When Bi on Sb's site in rhombohedral Sb2Te3 in R-3m (in the growth that favours it most, with chemical potentials relative to the elements of -0.34 eV for Bi and 0 eV for Sb) is calculated with r2SCAN+rVV10 with HSE06 band edges (remark: an unsure finite-size correction; not checked against measurements), the charge-state 0 formation energy (EF at the VB maximum) is 0.02 eV and the midgap formation energy is 0.02 eV. When N on O's site in HfO2 in Pca21 (on the 4a site with 3 Hf + 1 O neighbours at a mean 2.21 Å, with the pure elements as reservoirs) is calculated with HSE06 (remark: not checked against measurements), the charge-state +3 formation energy (EF at the VB maximum) is 0.29 eV. When Cu on In's site in InAlP2 in P-4m2 (in the growth that favours it most, with chemical potentials relative to the elements of -0.08 eV for Cu and -0.54 eV for In) is calculated with r2SCAN with HSE06 band edges + a polaron self-interaction correction (remark: not checked against measurements), the charge-state -1 formation energy (EF at the VB maximum) is 2.30 eV and the midgap formation energy is 1.17 eV. We ran HSE06 on Ge on As's site in InAl3As4 in P-43m (an ordered alloy, with the pure elements as reservoirs) (remark: not converged with the cell's size; not checked against measurements) and found that its charge-state +1 formation energy (EF at the VB maximum) is 2.12 eV. When Cd on Al's site in InAl7N8 in Cm (an ordered alloy, on the 2a site with 4 N neighbours at a mean 1.91 Å, with the pure elements as reservoirs) is calculated with HSE06 (remark: not checked against measurements), the charge-state +1 formation energy (EF at the VB maximum) is 5.90 eV. We ran r2SCAN with HSE06 band edges on Co_i in HfSiO4 (hafnium orthosilicate) in I41/amd, #141 (dopant-favourable growth limit, μ_Co − μ_Co(elemental) = 0 eV) (remark: a lower state may be missing; an unsure finite-size correction; not checked against measurements) and found that its charge-state +3 formation energy (EF at the VB maximum) is -4.84 eV. We ran r2SCAN with HSE06 band edges on vanadium substituting for Al in rhombohedral LAO (growth conditions chosen to minimise the dopant's formation energy, chemical potentials of -0.05 eV (V) and -1.64 eV (Al) referenced to the elements) (remark: not checked against measurements) and found that its charge-state +2 formation energy (EF at the VB maximum) is -4.89 eV, its charge-state +1 formation energy (EF at the VB maximum) is -2.74 eV, its charge-state 0 formation energy (EF at the VB maximum) is 0.28 eV, its charge-state -1 formation energy (EF at the VB maximum) is 4.51 eV and its midgap formation energy is -0.08 eV. We ran r2SCAN+rVV10 with HSE06 band edges on interstitial Au in Ge4Se3S in P-1 (an ordered alloy, in the growth that favours it most, with chemical potentials relative to the elements of 0 eV for Au) (remark: a lower state may be missing; not checked against measurements) and found that its charge-state +3 formation energy (EF at the VB maximum) is 0.95 eV, its charge-state +1 formation energy (EF at the VB maximum) is 0.62 eV and its midgap formation energy is 1.35 eV. When Sn_As in Al2SbAs in P-4m2, #115 (alloy with ordered site occupancies, growth conditions best suited to forming the defect, μ_Sn − μ_Sn(elemental) = 0 eV, μ_As − μ_As(elemental) = -1.22 eV) is calculated with r2SCAN+rVV10 with HSE06 band edges (remark: not converged with the cell's size; not checked against measurements), the charge-state +1 formation energy (EF at the VB maximum) is 1.03 eV. We ran r2SCAN+rVV10 with HSE06 band edges on Be_As in As2Se3 (arsenic selenide) in C2/m, #12 (4i Wyckoff site, 6 Se neighbours, mean distance 2.68 Å, most favourable growth conditions, Δμ_Be = -1.88 eV and Δμ_As = -0.31 eV relative to the elemental phases) (remark: not checked against measurements) and found that its charge-state +1 formation energy (EF at the VB maximum) is 1.10 eV, its charge-state -1 formation energy (EF at the VB maximum) is 1.18 eV and its midgap formation energy is 0.65 eV. When Ag on Al's site in Al7BN8 in Cm (an ordered alloy, on the 4b site with 4 N neighbours at a mean 1.90 Å, in the growth that favours it most, with chemical potentials relative to the elements of 0 eV for Ag and -2.23 eV for Al) is calculated with r2SCAN with HSE06 band edges + a polaron self-interaction correction (remark: the host itself is unstable; the chemical potentials are unsure; not checked against measurements), the charge-state -1 formation energy (EF at the VB maximum) is 7.28 eV and the midgap formation energy is 4.74 eV. We ran r2SCAN with HSE06 band edges on Nb_Mg in rutile magnesium fluoride in P42/mnm, #136 (growth conditions chosen to minimise the dopant's formation energy, chemical potentials of 0 eV (Nb) and -3.05 eV (Mg) referenced to the elements) (remark: an unsure finite-size correction; not checked against measurements) and found that its charge-state +3 formation energy (EF at the VB maximum) is -10.53 eV and its charge-state +2 formation energy (EF at the VB maximum) is -8.45 eV.